1. dissociation of adsorbed SiH$_3$Cl into adsorbed SiH$_2$Cl and adsorbed H on the Si-terminated (011) surface of PtSi (b < a < c setting) precovered with 6.3 Cl per nm², 1.58 nm² cell: harmonic transition-state theory on rev-vdW-DF2 (remark: this method missed its lab check on clean surfaces' barriers; the surface itself rearranges) log10(k$_{rev}$/s⁻¹) at 300 °C, per site at unit coverages 6.5
2. amorphous In-Ga-O with In:Ga = 2:1, O atom (bonded to 2 In and 1 Ga; 2.94 Å from the defect) at interstitial H (charge -1; as a hydroxyl; nearest metals In at 2.5 Å, In at 2.6 Å, In at 2.7 Å, Ga at 2.8 Å and Ga at 3.1 Å): HSE06 on r²SCAN geometries (remark: such values missed their lab check; a learned potential made the glass; metals trap two of the electrons, and in HSE06 such forms are almost never as stable as charge +1; includes a lasting rearrangement of the glass; the sign means little, as η is near 1) electric quadrupole coupling constant C_Q of the O-17 nucleus 4.02 MHz
3. non-crystalline SiO$_2$ with Si-CH$_3$ groups at 4.1 per nm², one impact of a neutral 35 eV Ar atom, incident along the normal, aimed at a point 0.1 Å from the middle of the widest gap between the top atoms, on a line that passes 1.83 Å from O 1.7 Å below the top and 1.53 Å from O 2.5 Å below the top, slab at 0 K, at the moment of the greatest force on the projectile: r²SCAN+rVV10 on r²SCAN geometries (remark: not checked against measurements; one trajectory, not a mean; a learned potential made the glass) potential energy change ΔE$_{pot}$ from the resting slab and far-off projectile 15.31 eV
4. Al$_2$AsSb (space group P$\bar{4}$m2), tin at the aluminum position, an ordered alloy: HSE06 + a hydrogenic model with r²SCAN's band mass (remark: spin-orbit coupling matters here, and is left out; this method missed its lab check) (+1/0) defect level above the top of the valence band 1.32 eV, donor ionization energy (+1/0) 0.02 eV
5. unmodified copper (100), ordered monolayer of the thiol C6HF5S (R-SH → RS* + ½ H2, R = pentafluorophenyl), 3.94 molecules per nm², 2 per cell: r²SCAN+rVV10 on rev-vdW-DF2 geometries (remark: not checked against measurements; without the metal adatoms that real thiolates bind) per-molecule reaction energy ΔE$_r$ (from the uncoated surface and gaseous reactant, ΔE$_r$ < 0 favorable) -2.18 eV
6. (10$\bar{1}$4)-oriented MgCl$_2$ surface, ligand transfer Cl* + Ga(CH3)3 → CH3* + GaCl(CH3)2, which hands CH3 to a top Mg atom (originally bonded to 5 Cl), 1.56 nm² cell: HSE06-D3(BJ)//r²SCAN+rVV10 (remark: r2SCAN+rVV10 missed its lab check on barriers; no saddle was found) intrinsic barrier from the adsorbed state 2.02 eV, effective barrier including desorption, defined as the largest rise from any state to a later state 2.02 eV
7. interstitial H near the interface of SiO2 on GaN(1-100), 3.3 Å into the amorphous SiO2 from interface 1, bonded to 1 O at charge +1, bonded to 1 Si at charge -1: HSE (remark: one site in one model; a metastable level; this method missed its lab check) (0/-1) charge transition level above the VBM of GaN 1.61 eV, trap level (0/-1) below E$_C$ of GaN 1.60 eV, ε(0/-1) − E$_{VBM}$, a-SiO$_2$ 2.60 eV, trap depth below the conduction band of amorphous SiO$_2$, 0/-1 transition 4.87 eV
8. Si(110) surface with each topmost Si atom bonded to one H atom, etch step (*Si)(*SiH)2Si(OCH3) + HCl(g) → (*Si)(*SiH)SiCl(OCH3) + *SiH2 (HCl breaking the Si-Si chain bond), 1.25 nm² cell: r²SCAN+rVV10 (remark: not checked against measurements) initial-state adsorption energy E$_{ad}$ (negative for binding) -0.24 eV, relative energy of the product (separated reactants = 0) 0.24 eV
9. amorphous In-Zn-O with In:Zn = 1:1, O atom (bonded to 2 In and 2 Zn; 3.61 Å from the defect) at an O vacancy holding two H (charge +2; as one H on metal and a hydroxyl; the missing O was bonded to 3 In and 1 Zn; nearest metals Zn at 1.8 Å, In at 2.2 Å, In at 2.3 Å, In at 2.8 Å and In at 3.0 Å): HSE06 on r²SCAN geometries (remark: such values missed their lab check; a learned potential made the glass) electric quadrupole coupling constant C_Q of the O-17 nucleus 1.87 MHz
10. interstitial O beneath the mixed Si/Ti-terminated (131) surface of C54 TiSi$_2$, axes a < b < c, the most weakly bound atom of an adsorbed layer of 9.5 O atoms/nm² (7 per cell), with the others left on the surface, most stable site 2.15 to 4.3 Å deep: rev-vdW-DF2 maximum displacement of a substrate atom due to all O atoms in the supercell 1.01 angstrom, total host strain energy E$_{strain}$ from all O atoms in the cell 2.43 eV
11. hafnium oxide (HfO$_2$) (space group Pca2$_1$), complex of carbon at the oxygen position and carbon at the oxygen position, charge -1, spin 1/2, on the O site with 4 Hf at a mean 2.18 Å and the O site with 4 Hf at a mean 2.18 Å, about C1 symmetry, nucleus: Hf with 6 O at 2.05 to 2.42 Å and 1 C at 2.52 Å, 2.52 Å from the atom with the most spin: DD-PBE0 on HSE06 geometries (remark: the electron may be partly the host's own) Voronoi atomic spin population ρ 0.055 electrons
12. Mo(110) (clean surface), C atom (in C10H9Ni; bonded to H and 2 C, and to 2 Mo of the surface) of reacted NiCp2 (split into C10H9Ni (on Mo) and H (on Mo)), coverage 0.89 per nm²: PBEsol ΔSCF on r²SCAN+rVV10 geometries (remark: not checked against measurements; other products may be lower) XPS chemical shift of C 1s vs. C bonded to 4 H in CH$_4$(g) (adsorbate-free surface work function added) -1.97 eV
13. Si vacancy (V_Si) near the SiO$_2$/4H-SiC(11$\bar{2}$0) interface, 0.7 Å into the 4H-SiC from interface 2, at a site bonded to 3 C + 1 O: HSE (remark: one site in one model; the defect moves or rebonds away from this site; its rebonding leaves an atom further out short of a bond) shortest C–C internuclear distance across the vacancy with defect charge q = -1 1.63 angstrom
14. surplus Zn atom in BPSG with three B and two P atoms per 14 Si atoms, charge 0, mean over cells' lowest sites: DD-PBE0 on r²SCAN geometries (remark: not checked against measurements; the glass is a bond-switching model) incorporation energy relative to an isolated Zn atom -0.22 eV
15. CF$_3$CO adsorbed on I-precovered Ir(111) with 2.9 I atoms per nm², 1.03 nm² cell: r²SCAN+rVV10//rev-vdW-DF2 (remark: the same calculation in rev-vdW-DF2 missed its lab check on clean surfaces) E$_{form}$ using H$_2$O, CH$_4$, HF and H$_2$ gases as references 3.66 eV, change in adsorption energy relative to the clean surface (positive = weaker binding) -0.05 eV
16. otherwise Cl-covered Ge(001)-2×1, reaction Cl* + H* → HCl(g) (recombinative desorption) at the two atoms of one dimer (Ge-Cl and Sn-H), 2.56 nm² cell: transition-state theory on HSE06-D3(BJ)//r²SCAN+rVV10 with a ωB97M-V cluster correction (remark: r2SCAN+rVV10 missed its lab check on barriers) log10[k(300 °C)/s⁻¹] -1.7, log10[k(400 °C)/s⁻¹] 0.5, log10[k(500 °C)/s⁻¹] 2.1
17. a-In–Ga–Zn–O with cation ratio In:Ga:Zn = 1:3:2, O atom (bonded to 2 Ga and 2 Zn; 2.23 Å from the defect) at an O vacancy with one H 3.9 Å away (charge -1; as H on metal; the missing O was bonded to 1 Ga and 3 Zn; the metals nearest to the vacant site are Ga at 1.6 Å, Zn at 1.6 Å, Ga at 2.0 Å, Ga at 3.2 Å and Ga at 3.3 Å): LAK on r²SCAN geometries (remark: such values missed their lab check; a learned potential made the glass; it may ionize in a larger cell; metals trap two of the electrons, and in HSE06 such forms are almost never as stable as charge +1) electric quadrupole coupling constant C_Q of the O-17 nucleus 3.48 MHz
18. bixbyite In2O3 (space group Ia-3), Gd on In's site, C2-symmetric In site, neutral: PBEsol (partly with r²SCAN force constants) + T-matrix and Boltzmann transport (remark: the same calculation in r2SCAN missed its lab check) κ$_L$ at room temperature with 1 × 10¹⁷ defects/cm³ 12.8 W/(m·K), κ$_{ph}$ (T = 300 K, n$_{def}$ = 1 × 10¹⁸ cm⁻³) 12.8 W/(m·K), phonon contribution to the thermal conductivity at room temperature with 1 × 10¹⁹ defects per cm³ 12.7 W/(m·K), 300 K lattice thermal conductivity at a defect density of 1E20 cm-3 12.1 W/(m·K), lattice thermal conductivity at room temperature for a defect concentration of 1 × 10²¹ cm⁻³ 9.47 W/(m·K)
19. clean α-Al$_2$O$_3$(0001) surface, Ti atom (bonded to 4 O, and to 3 O of the surface) of intact adsorbed Ti(OMe)4, coverage 0.73 per nm²: PBEsol ΔSCF on r²SCAN+rVV10 geometries (remark: not checked against measurements; less sure, as electrons probably drifted into a level that the hole pulls down; less sure for a transition metal in a compound) core-level Ti 2p3/2 binding-energy shift (relative to Ti bonded to 4 O in gaseous Ti(OMe)4) 0.74 eV
20. amorphous In-Ga-Zn oxide (In:Ga:Zn = 1:2:1), O atom (bonded to 1 In, 1 Ga and 1 Zn; 2.81 Å from the defect) at an O vacancy (charge 0; the missing O was bonded to 2 Ga and 1 Zn; nearest metals Ga at 1.6 Å, Ga at 1.9 Å, Zn at 2.6 Å, Ga at 3.0 Å and Ga at 3.1 Å): r²SCAN (remark: such values missed their lab check; a learned potential made the glass) electric quadrupole coupling constant C_Q of the O-17 nucleus 4.95 MHz, quadrupolar asymmetry parameter η$_Q$ 0.17
21. tin–oxygen bond rupture by the combined action of HF and H$_3$O⁺ in water for the Sn(OH)$_3$–OSi(OH)$_3$ cluster representing tin silicate, 3 further explicit waters, etchant at 1 mol/L, its parts already together, a path on which the metal first binds the new group: ωB97M-V/C-PCM//B3LYP-D4 (remark: this method missed its lab check; the change with temperature is unreliable; the metal has fewer neighbors than in many solids, so may react far more easily than its film; the metal may hold too few waters; ωB97M-V's barriers on metals are below measured ones; forms with a further bridge, which can be much lower, were left out) log₁₀(k$_{TST}$/s⁻¹) per bond (80 °C, [preassociated etchant] = 1 M) 3.4
22. Si(001)/SiO$_2$ interface, model 3, Si dangling bond (backed by three Si, a centre of the Pb family) near the interface, 0.9 Å into the Si from interface 1, total charge +1, reaction: Si-F → bare Si + F in a nearby bond: HISS + transition-state theory with a kT/h prefactor (remark: one path at one site in one model; more than one step, with one saddle converged; not checked against measurements) log₁₀(k$_r$ / s⁻¹) at 125 °C -11.5, log₁₀(k$_r$ / s⁻¹) at 400 °C -1.3
23. the reaction N2H4* → NH2NH* + H* on Ru(10-15) precovered with 2.4 Me-amd per nm², 1.69 nm² cell, Me-amd: N,N'-dimethylacetamidinate: harmonic transition-state theory on RPBE//rev-vdW-DF2 (remark: the barrier may be too high, as the path starts above the reactants' lowest state) lg(k$_{fwd}$/s⁻¹) at 200 °C 4.1, lg(k$_{fwd}$/s⁻¹) at 300 °C 5.7, lg(k$_{fwd}$/s⁻¹) at 400 °C 6.9, log10(k$_{rev}$/s⁻¹) at 300 °C, per site at unit coverages 7.2
24. single Se atom on a pristine freestanding 1H-MoS$_2$ monolayer, at the transition state for passing through: r²SCAN+rVV10 (remark: bonds of the sheet break open; the guest pulls one of the sheet's atoms from its place; within the noise) 3rd highest harmonic frequency of the guest with the sheet frozen, imaginary given as negative -39 cm-1
25. β-Si3N4(0001) with 6.0 F and 6.0 NH per nm², etch step (*N)2SiF2 + H2O(g) → (*N)SiF2(OH) + *NH (H2O breaking the Si-N back bond; once the site has reacted with 1 HF; the site also has a dative bond to *NH2), 1.50 nm² cell: HSE06-D3(BJ)//r²SCAN+rVV10 (remark: not checked against measurements) initial-state adsorption energy E$_{ad}$ (negative for binding) -0.37 eV
26. ReCl$_5$ + HCOOH → Re(HCOO)Cl$_4$ + HCl (gas-phase protonolysis): ωB97M-V//ωB97X-D3(BJ) (remark: this method missed its lab check on transition metals' reaction enthalpies; strong spin-orbit coupling is left out) ΔH of reaction at 298 K -6.4 kJ/mol, ΔG of reaction at 100 °C and 1 bar 3.4 kJ/mol, ΔG of reaction at 200 °C and 1 bar 5.9 kJ/mol, ΔG of reaction at 300 °C and 1 bar 8.3 kJ/mol, ΔG of reaction at 400 °C and 1 bar 10.6 kJ/mol
27. a-In–Ga–Zn–O with cation ratio In:Ga:Zn = 2:3:1, O atom (bonded to 2 In and 1 Ga; 3.17 Å from the defect) at an O vacancy (charge +2; the missing O was bonded to 1 In and 2 Ga; nearest metals Ga at 2.2 Å, In at 2.2 Å, Ga at 2.8 Å, Zn at 3.0 Å and In at 3.1 Å): r²SCAN (remark: not checked against measurements; a learned potential made the glass; without the cell's charged background, about 0.2 eV higher per unit of positive charge; with the core hole its sign may differ) O 1s binding energy shift in the initial-state approximation, relative to the O mean in the pristine film 0.06 eV, ΔE$_B$(O 1s, initial state) with respect to the same site in the defect-free cell 0.05 eV
28. ZnO:La (P6_3mc, N_La = 5.9×10²⁰ cm⁻³, substitutional on 1.39% of the Zn sublattice), periodic array of neutral dopants, at the undoped r2SCAN lattice, no spin-orbit coupling: LAK on r²SCAN geometries (remark: not checked against measurements) Fermi energy measured from the bottom of the conduction band 0.817 eV
29. an adatom of Cr on free-standing monolayer phosphorene: r²SCAN+rVV10 (remark: the same atoms are lower as another defect; not checked against measurements) binding energy of the free neutral atom to the sheet (positive if bound) 1.82 eV
30. amorphous In-Zn oxide (In:Zn = 2:1), O atom (bonded to 4 In; 3.95 Å from the defect) at interstitial H (charge +1; as a hydroxyl; nearest metals In at 2.6 Å, Zn at 2.6 Å, In at 2.7 Å, In at 2.7 Å and In at 3.0 Å): r²SCAN (remark: not checked against measurements; a learned potential made the glass; includes a lasting rearrangement of the glass; without the cell's charged background, about 0.2 eV higher per unit of positive charge; with the core hole its sign may differ) O 1s binding energy shift in the initial-state approximation, relative to the O mean in the pristine film -0.08 eV, ΔE$_B$(O 1s, initial state) with respect to the same site in the defect-free cell -0.61 eV
31. CdS:I (wurtzite, P63mc) with I_S on 6.25% of the S sublattice, 1.2×10²¹ cm⁻³, periodic array of neutral dopants, at the undoped r2SCAN+rVV10 lattice, no spin-orbit coupling: r²SCAN (remark: the same calculation in HSE06 missed its lab check) calculated Δ(E$_C$ − E$_V$) on doping for the host-like band edges -0.036 eV
32. monoclinic gallium oxide, strontium at the gallium position, octahedral Ga site, charge -1, no free-carrier scattering, 1e20 defects/cm³: r²SCAN + T-matrix and Boltzmann transport (remark: this method missed its lab check on dopants that give free carriers; the defect's scattering is probably a little low) average phonon-defect scattering rate at 1.5 THz 7.2 ns⁻¹, average phonon-defect scattering rate at 2 THz 110 ns⁻¹, average phonon-defect scattering rate at 3 THz 78 ns⁻¹, average phonon-defect scattering rate at 4 THz 92 ns⁻¹, average phonon-defect scattering rate at 6 THz 74 ns⁻¹